Simulation summary

Zn vacancy in beta-ZnP2 [P21/c] (site 4e at 0.08 0.25 0.39, in the growth that favours it most) was studied in r2SCAN with HSE06 band edges (remark: further charges may be stable), where its formation energy ΔE_f with the Fermi level at the center of the bandgap equals 1.49 eV. The H interstitial in columbite-type zinc metavanadate was studied in r2SCAN with HSE06 band edges, where its PL band width W(300 K) for hole capture by the 0 state equals 0.60 eV. Si-site Be neighboring Si-site Ge in 4H-silicon carbide [P63mc] was studied in HSE06 hybrid DFT (remark: another spin is within 0.1 eV), where its total spin moment for q = 0 equals 0 Bohr magnetons. A neutral Ti vacancy in Ti2CN [P4/mmm] (site 1a at 0 0 0, Ti-rich) was studied in r2SCAN meta-GGA, where its unrelaxed formation energy E_f equals 5.91 eV and its change in total magnetic moment equals 0.0 Bohr magnetons. Within r2SCAN meta-GGA, GaCr4S8(111) surface [F-43m] (top layer Cr, then 3 S and, on the other side, top layer Ga, then 4 S) is found to have an average surface energy of 0.64 J/m² and a half the trace of the mean surface stress tensor (tensile positive) of 0.2 N/m. The Y self-interstitial in rhombohedral yttrium oxyfluoride was studied in r2SCAN with HSE06 band edges (remark: further charges may be stable), where its unpaired-spin count for q = +3 equals 0.00, its unpaired-spin count for q = +2 equals 1, its unpaired-spin count for q = 0 equals 1 and its unpaired-spin count for q = -1 equals 0.00. Within HSE06 hybrid DFT, TiICl2 [P-1] is found to have a calculated monolayer band gap of 2.55 eV. Within HSE06 hybrid DFT, C8H6CdCl2N4 [Cmcm] is found to have a calculated monolayer band gap of 1.92 eV. N on O's site in MgSe2O5 [Pbcn] (site 4c at 0 0.43 0.25) was studied in r2SCAN with HSE06 band edges, where its (0/+) defect level above the top of the valence band equals 0.23 eV, its (0/+) defect level below the bottom of the conduction band equals 4.17 eV, its (-/0) defect level above the top of the valence band equals 1.41 eV and its (-/0) defect level below the bottom of the conduction band equals 2.99 eV. O-site F in strontium yttrium oxide [Cmcm] (site 4c at 0 0.45 0.25) was studied in HSE06 hybrid DFT, where its (0/+) defect level above the top of the valence band equals 4.67 eV and its (0/+) defect level below the bottom of the conduction band equals 0.03 eV. Within r2SCAN with HSE06 band edges, Dy vacancy in Dy2ZnS4 [Pnma] (site 4c at 0.23 0.25 0.49) is found to have a number of unpaired non-4f electrons (q = +3) of 0.00, a number of unpaired non-4f electrons (q = +1) of 0.00, a number of unpaired non-4f electrons (q = -2) of 1 and a number of unpaired non-4f electrons (q = -3) of 0.00. Within r2SCAN+rVV10, a random mixed crystal of WS1.872O0.128 [R3m] is found to have a formation energy from the elements of -0.97 eV atom⁻¹.